Task: estimate the GAM result for a Bi-on-Ca substitution (Bi(Ca)) (site 3 of 3) in CaGeO3 wollastonite [#2] (1 in 6) (remark: doubtful: it includes the strain energy of another functional's geometry).
Answer: ΔE_sub 5.8 eV

Q: What does DFT-HSE06 give for Zn8S3Se2Te3 [#6]?
A: The calculated largest spacing between adjacent energy levels near the Fermi level is 1.928 eV and the calculated occupied-unoccupied gap is 1.928 eV.

Task: estimate the DFT-PBEsol result for a Si-on-Pd substitution (Si(Pd)) (site 2 of 2) in D022 Pd3In (1 in 24).
Answer: electronic DOS in a window of about ±0.4 eV centered on the Fermi energy 0.458 states/eV per atom

Q: What does DFT-PBEsol give for the neutral S vacancy (V(S)) (site 2 of 4) in pseudo-hollandite TlCr5S8 (28-atom cell) (remark: not the ground state; doubtful: it relaxed to a cell whose proportions differ from the given one's by over 8%)?
A: The net μ_spin per cell is 28.5 μ_B and the maximum spin magnetic moment on a single atom is 2.796 μ_B.

Q: What does DFT-r2SCAN give for the (0 1 0) MnSbSe2Br surface [#62] (7.9 Å film) (remark: not the ground state)?
A: The ionization potential (IP) is 5.5 eV.

Task: estimate the DFT-r2SCAN result for In substituting for Li (site 1 of 3) in Li7TaO6 [R3] (1 in 14).
Answer: unit-cell parameter a 5.794 angstrom, cell parameter along the c axis 14.48 angstrom, mean distance between the dopant and its 3 nearest neighbours 2.273 angstrom and atomic volume change ΔΩ/Ω0 9.840 %

Q: What does DFT-HSE06 give for InBiTe2 [#160]?
A: The calculated direct band gap is 0.544 eV and the directionally averaged hole effective mass (harmonic mean) is 0.186 m₀.

Q: What does r2SCAN+SOC give for a Sn-on-Mg substitution (Sn(Mg)) (next to 3 Mg, 3 Pd and 1 Zn) in Mg6Pd2Zn [#164] (1 in 24)?
A: The electronic DOS in a window of about ±0.4 eV centered on the Fermi energy is 0.284 states/eV per atom.

Q: What does DFT-HSE06 give for MgTiN2 [Pnma]?
A: The D_calc is 3.667 g/cm^3, the average distance from each atom to its closest neighbor is 1.964 angstrom, the unit-cell parameter a is 6.056 angstrom, the cell parameter along the b axis is 4.242 angstrom, the cell parameter along the c axis is 7.064 angstrom and the mean Mg–neighbor distance (4 nearest neighbors) is 2.119 angstrom.

Q: What does DFT-HSE06 give for a S-on-P substitution (S(P)) (site 2 of 2) in Ta5As2P3 [#187] (1 in 9)?
A: The electronic DOS in a window of about ±0.4 eV centered on the Fermi energy is 0.142 states/eV per atom.

Task: estimate the HISS result for the (11-20) CdZn2S2Te surface [#156] (8.1 Å film).
Answer: ionization potential (IP) 6.3 eV

Task: estimate the DFT-HSE06 result for a Cr-on-Mo substitution (Cr(Mo)) (12-fold site) in Mo3B2 [#127] (1 in 18) (remark: doubtful: it includes the strain energy of another functional's geometry).
Answer: ΔE_sub 0.8 eV

Q: What does DFT-HSE06 give for the (1 0 0) AcHO2 surface [#4] (8.5 Å film)?
A: The calculated direct band gap is 4.523 eV.

Task: estimate the r2SCAN+rVV10 result for the neutral Cr vacancy (V(Cr)) in Ti3Cr2C2N3 [#166] (40-atom cell, from the pure elements) (remark: doubtful: it includes the strain energy of another functional's geometry).
Answer: E_form 3.7 eV

Q: What does vdW-DF-cx give for a neutral native Nb interstitial (Nb(i)) in HfNbInC [#164] (32-atom cell)?
A: The electronic DOS in a window of about ±0.4 eV centered on the Fermi energy is 0.433 states/eV per atom.

Task: estimate the TPSS result for CaBi2SnO6 [#146].
Answer: calculated largest spacing between adjacent energy levels near the Fermi level 3.273 eV and calculated occupied-unoccupied gap 3.273 eV